Relaxed structures from a DFT study of interstitial H in amorphous Sn-Zn oxide (Sn:Zn = 1:2)

They can include metastable forms and reference structures, such as a clean host or a free molecule. Learned potentials proposed many of the starting structures, and made any amorphous part.

A periodic cell (HO88Sn22Zn44, charge -1), relaxed in r2SCAN:
155
Lattice="12.4303 0 0 0 12.4303 0 0 0 12.4303" pbc="T T T"
Sn 0.16 8.761 0.01
O 10.583 9.197 0.091
O 11.569 2.828 0.4
O 6.382 11.769 0.371
O 9.874 11.932 0.407
Zn 8.04 0.43 0.511
Zn 0.402 5.826 0.518
Sn 8.879 5.92 0.463
Zn 11.22 0.909 0.557
O 2.459 6.418 0.747
O 2.567 12.157 0.676
O 6.461 2.523 0.775
O 2.013 9.129 0.763
Sn 6.366 9.68 0.768
Zn 4.588 12.044 1.124
Zn 4.633 2.787 1.302
O 7.267 5.284 1.629
O 0.179 7.565 1.705
O 9.567 7.122 1.839
O 6.737 7.856 1.765
Sn 10.071 10.458 1.787
O 8.749 1.522 1.948
Sn 7.946 3.344 1.894
O 0.74 4.632 1.894
Zn 1.693 10.739 1.931
Sn 5.442 6.238 2.043
O 8.084 10.042 1.974
O 12.08 10.753 2.005
O 4.267 1.143 2.339
O 11.867 1.211 2.37
Sn 11.92 3.209 2.392
O 9.898 4.195 2.435
O 4.33 4.433 2.409
Sn 2.171 7.622 2.355
O 5.283 10.523 2.373
Zn 2.347 1.245 2.55
O 4.178 7.775 2.487
Zn 11.222 7.611 2.934
Zn 2.362 4.516 3.067
Sn 8.27 8.051 3.09
O 10.077 9.064 3.417
O 2.121 9.359 3.428
O 9.935 11.749 3.423
O 1.531 12.131 3.408
O 1.55 2.726 3.505
Zn 6.894 10.758 3.477
Zn 4.112 9.665 3.623
Zn 8.723 0.825 3.717
Sn 11.916 12.096 3.699
O 7.329 3.343 3.809
O 2.276 6.334 3.947
Zn 5.123 0.763 4.103
Zn 5.438 3.919 4.144
Sn 10.087 5.115 4.222
O 5.532 5.95 4.194
O 11.566 3.552 4.337
O 8.486 6.419 4.274
O 11.586 6.361 4.276
O 6.954 12.389 4.434
O 7.419 9.191 4.461
O 4.154 11.618 4.805
Zn 3.94 6.883 5.001
O 4.869 2.384 5.074
Zn 1.174 9.494 5.091
O 11.957 10.585 5.104
Zn 2.359 12.412 5.12
Zn 10.141 9.707 5.312
O 11.993 0.864 5.362
Zn 0.693 6.104 5.441
O 4.347 8.852 5.376
Sn 0.621 2.72 5.523
Zn 7.054 5.859 5.502
O 8.825 1.288 5.626
Zn 8.023 3.07 5.727
O 1.602 4.445 5.896
O 9.489 4.453 5.925
Zn 6.251 8.773 5.876
O 2.093 1.524 6.243
O 0.941 7.937 6.194
O 2.023 10.848 6.313
Sn 7.625 12.114 6.369
O 10.194 8.171 6.525
O 9.142 10.889 6.494
Zn 10.515 1.398 6.648
O 6.729 4.241 6.616
Zn 3.996 2.089 6.677
Sn 4.082 10.733 6.655
O 6.199 10.609 6.808
Zn 0.119 11.463 6.829
O 6.776 7.239 6.867
O 3.682 6.449 7.005
O 11.751 2.889 7.141
Zn 2.861 4.751 7.312
O 11.887 5.937 7.374
Zn 2.55 8.05 7.409
Zn 8.672 7.48 7.512
O 4.051 0.197 7.576
Sn 10.574 4.461 7.724
Sn 11.815 7.941 7.689
O 9.053 3.021 7.911
O 7.171 0.729 8.013
O 11.89 9.968 8.026
O 3.78 9.386 8.058
Zn 2.246 0.691 8.24
O 3.41 3.173 8.173
Zn 5.25 6.872 8.17
Zn 9.992 10.729 8.243
O 10.081 0.391 8.307
O 9.001 5.714 8.345
O 0.502 0.013 8.432
Sn 7.437 4.465 8.48
Zn 6.509 9.571 8.666
O 1.161 7.967 8.847
O 8.273 8.903 8.766
Zn 5.403 0.411 8.991
Sn 8.662 1.524 9.267
Zn 1.045 9.959 9.279
O 5.983 5.462 9.36
Zn 11.697 0.952 9.484
O 10.711 7.888 9.591
O 5.519 8.146 9.633
O 11.189 4.492 9.736
O 5.729 11.065 9.65
O 7.635 3.181 9.978
O 2.629 10.939 9.973
Zn 4.266 9.748 10.116
O 9.666 10.662 10.132
O 2.193 1.392 10.161
O 5.055 1.887 10.162
Sn 3.4 3.007 10.195
Zn 1.985 6.757 10.166
O 2.708 4.958 10.296
Zn 11.307 6.308 10.376
O 10.304 1.928 10.452
H 3.14 7.863 10.638
Sn 9.127 8.752 10.581
Zn 6.251 6.798 10.836
O 7.8 0.725 10.932
Zn 7.139 11.354 10.891
O 0.362 10.263 11.161
Zn 6.508 2.368 11.315
O 8.256 6.956 11.314
Zn 11.013 11.184 11.307
Sn 1.749 12.139 11.266
O 12.286 0.345 11.397
Sn 10.475 3.643 11.413
O 0.428 7.042 11.4
O 7.628 9.606 11.623
O 4.703 9.516 12.139
O 3.576 3.253 12.195
Zn 3.508 5.161 12.156
O 10.794 5.559 12.189
Zn 3.601 7.961 12.264
O 8.731 3.934 12.391
O 5.086 6.362 12.423

A periodic cell (HO88Sn22Zn44, charge -1), relaxed in HSE06:
155
Lattice="12.4303 0 0 0 12.4303 0 0 0 12.4303" pbc="T T T"
O 5.088 6.353 0.001
Sn 0.178 8.74 0.02
O 10.639 9.224 0.157
O 11.529 2.829 0.398
O 6.401 11.762 0.385
O 9.894 11.931 0.433
Zn 8.07 0.426 0.501
Zn 0.402 5.818 0.528
Sn 8.874 5.926 0.454
Zn 11.264 0.896 0.554
O 2.575 12.113 0.643
O 6.464 2.551 0.759
O 2.445 6.398 0.76
O 2.011 9.112 0.777
Sn 6.391 9.682 0.777
Zn 4.586 12.025 1.124
Zn 4.637 2.787 1.288
O 7.272 5.293 1.617
O 0.191 7.555 1.713
O 9.554 7.122 1.827
O 6.739 7.863 1.78
Sn 10.094 10.465 1.813
Sn 7.938 3.353 1.883
O 0.729 4.585 1.875
Zn 1.683 10.746 1.933
O 8.724 1.536 1.953
Sn 5.448 6.238 2.042
O 8.107 10.037 1.973
O 12.087 10.793 2.046
O 4.265 1.14 2.328
O 11.887 1.233 2.372
Sn 11.871 3.218 2.38
O 9.888 4.195 2.444
O 4.341 4.442 2.395
Sn 2.172 7.618 2.353
O 4.174 7.766 2.444
O 5.3 10.515 2.375
Zn 2.362 1.276 2.61
Zn 11.21 7.598 2.914
Zn 2.35 4.524 3.05
Sn 8.28 8.053 3.084
O 10.082 9.063 3.415
O 2.124 9.349 3.421
O 9.952 11.762 3.429
O 1.537 12.15 3.418
Zn 6.911 10.752 3.476
O 1.575 2.749 3.553
Zn 4.113 9.651 3.61
Zn 8.723 0.823 3.718
Sn 11.927 12.121 3.707
O 7.331 3.361 3.791
O 2.278 6.34 3.935
Zn 5.129 0.761 4.103
Zn 5.437 3.914 4.121
Sn 10.081 5.114 4.222
O 5.527 5.954 4.179
O 11.567 3.566 4.319
O 8.496 6.42 4.26
O 11.568 6.358 4.268
O 6.961 12.378 4.447
O 7.436 9.183 4.452
O 4.151 11.627 4.814
Zn 3.939 6.875 5.01
O 4.871 2.385 5.069
Zn 1.174 9.5 5.085
O 11.967 10.613 5.11
Zn 2.351 12.412 5.141
O 11.988 0.9 5.342
Zn 10.154 9.719 5.316
Zn 0.678 6.116 5.438
O 4.35 8.848 5.36
Sn 0.617 2.738 5.511
Zn 7.05 5.864 5.487
O 8.816 1.288 5.631
Zn 8.024 3.075 5.714
O 1.571 4.459 5.92
O 9.498 4.45 5.918
Zn 6.25 8.786 5.857
O 2.077 1.539 6.243
O 0.932 7.945 6.199
O 2.034 10.841 6.312
Sn 7.633 12.116 6.37
O 10.205 8.191 6.543
O 9.14 10.899 6.502
Zn 10.517 1.412 6.647
O 6.744 4.246 6.617
Sn 4.087 10.746 6.647
Zn 3.983 2.093 6.666
O 6.774 7.247 6.845
O 6.196 10.624 6.794
Zn 0.142 11.439 6.85
O 3.671 6.442 7.012
O 11.745 2.912 7.122
Zn 2.827 4.751 7.337
O 11.865 5.949 7.394
Zn 2.555 8.057 7.41
Zn 8.671 7.482 7.501
O 4.041 0.198 7.566
Sn 10.571 4.463 7.722
Sn 11.818 7.942 7.694
O 9.062 3.025 7.915
O 7.184 0.723 8.008
O 3.801 9.396 8.033
O 11.901 9.956 8.04
Zn 2.233 0.728 8.233
O 3.391 3.162 8.182
Zn 5.263 6.857 8.156
Zn 10.009 10.743 8.247
O 10.077 0.4 8.312
O 8.998 5.707 8.325
O 0.497 0.031 8.425
Sn 7.451 4.46 8.467
Zn 6.464 9.564 8.653
O 1.162 7.949 8.846
O 8.23 8.897 8.754
Zn 5.402 0.413 8.974
Sn 8.664 1.528 9.262
O 6.012 5.46 9.344
Zn 1.043 9.925 9.308
Zn 11.689 0.941 9.499
O 10.682 7.881 9.588
O 5.493 8.134 9.631
O 5.723 11.069 9.648
O 11.16 4.492 9.738
O 7.632 3.174 9.954
O 2.619 10.924 9.98
Zn 4.265 9.751 10.129
O 9.691 10.621 10.133
O 2.199 1.383 10.176
O 5.048 1.892 10.151
Sn 3.395 2.995 10.197
Zn 1.98 6.749 10.186
O 2.711 4.941 10.286
Zn 11.287 6.309 10.382
O 10.292 1.937 10.451
Sn 9.087 8.741 10.537
H 3.134 7.86 10.674
Zn 6.237 6.788 10.827
O 7.807 0.721 10.921
Zn 7.109 11.357 10.905
O 0.377 10.24 11.181
Zn 6.509 2.362 11.298
O 8.254 6.964 11.318
Sn 1.752 12.126 11.257
O 12.294 0.313 11.389
Sn 10.457 3.643 11.409
O 0.413 7.036 11.406
Zn 11.011 11.123 11.353
O 7.642 9.608 11.628
O 3.578 3.251 12.182
Zn 3.504 5.159 12.153
O 10.777 5.551 12.188
O 4.738 9.511 12.152
Zn 3.631 7.961 12.309
O 8.728 3.95 12.388
